HSEsol gives Zn3InAlO6 (R3m) (+1% biaxial strain in the (0001) plane) a computed band gap of 2.98 eV.
PBEsol gives Au2CuSn3 (C2/m) (+2% uniaxial strain along [010]) a computed band gap of 0.00 eV.
Stillinger-Weber (force field) predicts that Zn6SeTe5 (P3m1) (-2% uniaxial strain along [1-100]) has a volume of 27.2 Å³ per atom.
PBEsol gives In2GaAlSb4 (Pm) a lattice constant a of 6.307 Å, a lattice constant b of 4.476 Å, a lattice constant c of 8.963 Å, a density of 5.337 g/cm³, a mean distance to the nearest neighbour of 2.693 Å and a β of the conventional cell of 90.05 °.
PBE gives CaAgAs (P63/mmc) (on the lattice of CaAuAs) (remark: without LO-TO splitting) a highest zone-center phonon of 220 cm⁻¹.
r2SCAN predicts that Ga5AlP6 (C222) (-1.2% biaxial strain in the (001) plane) (remark: without LO-TO splitting) has a highest zone-center phonon of 455 cm⁻¹.
PBEsol gives NbSiC2 (R3m) (+1.5% uniaxial strain along [1-100]) a lattice constant c of 16.51 Å, a density of 4.925 g/cm³, a mean distance to the nearest neighbour of 1.958 Å, a shortest distance from Nb to its first shell of neighbours of 2.043 Å, a longest distance from Nb to its first shell of neighbours of 2.155 Å and a mean transverse strain of -0.356 %.
PET-MAD-S 1.6 (machine-learned potential) predicts that InBP2 (R3m) has a volume of 18.2 Å³ per atom.
r2SCAN predicts that Pb4S3Se (Pmmm) (-3.6% biaxial strain in the (001) plane) has a longest distance from S to its first shell of neighbours of 3.013 Å and a strain normal to the (001) plane of 2.868 %.
PBE predicts that WTaO4 (P-421m) has a formation energy of -2.21 eV per atom.
r2SCAN+D3(BJ) predicts that AuCdSn2 (P-6m2) has a computed band gap of 0.00 eV.
PBE0@PBE predicts that BaSrZr2O6 (Amm2) has a computed band gap of 5.85 eV.
SCAN predicts that VFe (Pm-3m) (remark: doubtful) has a density of states within about 0.2 eV of the Fermi level of 0.865 states/eV per atom, a mean Fermi velocity of 4.047 10⁵ m/s, a spin polarisation near the Fermi level of 7.44 % and a largest spin moment on one atom of 2.295 μB. In experiments on it, the ordered moment is 1.14 μB (CsCl type, ordered, for Fe, approximate, derived from sublattice moments of 80% ordered sample).
PBE gives Mn3Cr3O8 (R-3m) (remark: not the ground state) a volume of 11.1 Å³ per atom.
r2SCAN+rVV10 predicts that TiSSe (P3m1) has a computed band gap of 0.00 eV.
PBEsol predicts that YbSi (Cmcm) (remark: without LO-TO splitting) has a highest zone-center phonon of 395 cm⁻¹.
PBEsol predicts that In2Ga3Al3N8 (Pm) (+0.5% biaxial strain in the (100) plane) has a volume of 12.0 Å³ per atom.
PBE gives HgCd3S3Se (P3m1) (on the lattice of HgZn3S3Se) a computed smallest direct gap of 0.632 eV.
RPBE+D4 gives wurtzite aluminum nitride (P63mc) (+1.2% shear strain between [0001] and [1-100]) a lowest optical phonon at the zone centre (negative if imaginary) of 233.5 cm⁻¹ and a mean electronic relative permittivity of 4.470. Experimentally, unstrained AlN (P63mc) has an electronic permittivity of 4.6.
GW (G0W0@PBE) predicts that CuPt-ordered GaAlAs2 has a computed smallest direct gap of 1.492 eV.
PBE predicts that IrPtSi4 (P4/mmm) has a density of states within about 0.2 eV of the Fermi level of 0.205 states/eV per atom.
PBEsol gives rock-salt aluminum arsenide (Fm-3m) (-3% biaxial strain in the (001) plane) a density of 4.887 g/cm³, a mean distance to the nearest neighbour of 2.547 Å, a shortest distance from As to its first shell of neighbours of 2.547 Å, a longest distance from As to its first shell of neighbours of 2.669 Å and a strain normal to the (001) plane of 1.653 %. In experiments on unstrained AlAs (zincblende, F-43m), the density is 3.76 g/cm³.
PBEsol predicts that Ni2AlAs (Pmc21) has a density of states within about 0.2 eV of the Fermi level of 0.347 states/eV per atom.
MACE-MPA-0 (machine-learned potential) predicts that GeSiO4 (P21/c) has a formation energy of -2.27 eV per atom.
PET-MAD-S 1.6+D3(BJ) (machine-learned potential) gives Sb4SeTe5 (C2/m) a formation energy of -0.18 eV per atom.
mBJ predicts that YScAl2O6 (P-3m1) (on the lattice of YLuAl2O6) (remark: doubtful) has an electron effective mass of 4.89 electron masses.
PBEsol gives Ba2MnMoSe6 (I4/m) (remark: not the ground state; doubtful) a density of 6.082 g/cm³, a mean distance to the nearest neighbour of 2.624 Å, a lattice constant a of 6.547 Å, a lattice constant c of 11.46 Å and a mean distance from the Mn site to its 4 nearest neighbours of 2.395 Å.
PBEsol predicts that GaAlN2 (R-3m) (remark: without LO-TO splitting) has a highest zone-center phonon of 683 cm⁻¹.
LDA gives WCrP2Cl2 (P-6m2) (at 1.5 GPa) a density of states within about 0.2 eV of the Fermi level of 0.808 states/eV per atom.
PBE gives hcp platinum a lattice constant a of 2.758 Å, a lattice constant c of 4.763 Å, a density of 20.65 g/cm³, a mean distance to the nearest neighbour of 2.758 Å and a shortest distance from Pt to another atom of 2.758 Å. Experimentally, Pt (fc cubic, Fm-3m) has a density of 21.5 g/cm³ (293 K).
HSE06@PBE gives AlGaB2N4 (Amm2) (+2% uniaxial strain along [001]) a computed smallest direct gap of 4.663 eV.
SCAN predicts that Mn2FeCo (P4/mmm) (+1% uniaxial strain along [001]) has a density of states at the Fermi level of 0.474 states/eV per atom, a mean Fermi velocity of 3.615 10⁵ m/s, a spin polarisation near the Fermi level of 69.41 % and a largest spin moment on one atom of 2.982 μB.